Computed values

Q: What does SCAN+rVV10 give for RbGeAs in P3m1?
A: The calculated band gap is 0.28 eV.

Task: estimate the DFT (r2SCAN) result for ordered InP0.8Sb0.2 in I-4m2.
Answer: lowest optical phonon at the zone centre (negative if imaginary) 39.45 cm⁻¹, mean lattice thermal conductivity at 300 K 16.38 W/(m K), lattice thermal conductivity across the c axis at 300 K 19.27 W/(m K) and mean lattice thermal conductivity at 300 K with a single isotope of each element 16.46 W/(m K)

Q: What does hybrid DFT (HSE06) give for ordered CuSn0.5Si0.5S2 in I-42m?
A: The calculated smallest direct gap is 1.955 eV and the hole mass (harmonic mean over directions) is 0.434 m_e.

Q: What does hybrid DFT (HSE06) give for SnGaInSrO6 in R3?
A: The formation energy is -2.00 eV per atom.

Q: What does WC give for Ti6N in P-31m (+1.5% (0001) biaxial strain, out-of-plane dimension fixed)?
A: The density of states within about 0.2 eV of the Fermi level is 0.937 states/eV per atom.

Task: estimate the hybrid DFT (HSE06) result for ordered GaP0.8Sb0.2 in Imm2 (at the lattice parameters of In5P4Sb).
Answer: calculated band gap 0.00 eV

Q: What does CHGNet 0.3.0 (machine-learned potential) give for NbMoPd in P4/nmm (-1% biaxial strain in the (001) plane)?
A: The lowest optical phonon at the zone centre (negative if imaginary) is 56.04 cm⁻¹.

Q: What does MACE-MPA-0 (machine-learned potential) give for Ga2Re2YC in P4/mmm?
A: The volume is 15.4 Å³ per atom.